{"compound": "Ti₆O", "space_group": "P3̄1m", "system": "+2% biaxial strain parallel to (112̄0)", "method": "HSE06 hybrid DFT", "remark": "without LO-TO splitting", "highest optical phonon frequency at Γ [cm⁻¹]": 498}
{"compound": "Mn₂B", "space_group": "I4/mcm", "system": "at the lattice parameters of Co₂B", "method": "r2SCAN meta-GGA", "remark": "without LO-TO splitting", "highest optical phonon frequency at Γ [cm⁻¹]": 644}
{"compound": "CaAu₂SiTe₄", "space_group": "I4̄2m", "method": "GGA-PBEsol", "remark": "without LO-TO splitting", "highest optical phonon frequency at Γ [cm⁻¹]": 335}
{"compound": "Pd₃NiCo₄Si₄", "space_group": "I4̄2m", "method": "GGA-PBEsol", "remark": "without LO-TO splitting", "highest optical phonon frequency at Γ [cm⁻¹]": 444}
{"compound": "Bi₂S₂Te", "space_group": "I4/mmm", "method": "SevenNet-0 (machine-learned potential)", "remark": "without LO-TO splitting", "highest optical phonon frequency at Γ [cm⁻¹]": 289}
{"compound": "SnSi3", "space_group": "Imm2", "system": "+1.6% uniaxial strain along [001]", "method": "r2SCAN meta-GGA", "remark": "without LO-TO splitting", "highest optical phonon frequency at Γ [cm⁻¹]": 465}
{"compound": "ZnMnLa₆N₂", "space_group": "I4/mmm", "system": "-2.4% biaxial strain parallel to (110)", "method": "MACE-MPA-0 (machine-learned potential)", "remark": "without LO-TO splitting", "highest optical phonon frequency at Γ [cm⁻¹]": 309}
{"compound": "AuMg₂N", "space_group": "R3̄m", "method": "PET-OMat-S (machine-learned potential)", "remark": "without LO-TO splitting", "highest optical phonon frequency at Γ [cm⁻¹]": 478}
{"compound": "AgCuGa2O4", "space_group": "P-6m2", "system": "at 4.5 GPa", "method": "GGA-PBEsol", "remark": "without LO-TO splitting", "highest optical phonon frequency at Γ [cm⁻¹]": 750}
{"compound": "In₂MgGeN₄", "space_group": "I4̄2m", "method": "HSE06 hybrid DFT", "remark": "without LO-TO splitting", "highest optical phonon frequency at Γ [cm⁻¹]": 713}
{"compound": "AlSn3Cu2", "space_group": "Fmm2", "system": "-3.6% uniaxial strain along [010]", "method": "MACE-MPA-0 (machine-learned potential)", "remark": "without LO-TO splitting", "highest optical phonon frequency at Γ [cm⁻¹]": 154}
{"compound": "Sr6ZrO8", "space_group": "Fm-3m", "method": "r2SCAN meta-GGA", "remark": "without LO-TO splitting", "highest optical phonon frequency at Γ [cm⁻¹]": 572}
{"compound": "GaNaH", "space_group": "R3̄m", "method": "GGA-PBEsol", "remark": "doubtful; without LO-TO splitting", "highest optical phonon frequency at Γ [cm⁻¹]": 1408}
{"compound": "TiZrGe₂O₈", "space_group": "Immm", "system": "pressurized to 10 GPa", "method": "PET-OMat-S (machine-learned potential)", "remark": "without LO-TO splitting", "highest optical phonon frequency at Γ [cm⁻¹]": 834}
{"compound": "ScYCS", "space_group": "P3̄m1", "method": "PET-MAD-S 1.6 (machine-learned potential)", "remark": "without LO-TO splitting", "highest optical phonon frequency at Γ [cm⁻¹]": 580}
{"compound": "AlFe₂Si", "space_group": "P4/mmm", "method": "DFT-LDA", "remark": "without LO-TO splitting", "highest optical phonon frequency at Γ [cm⁻¹]": 396}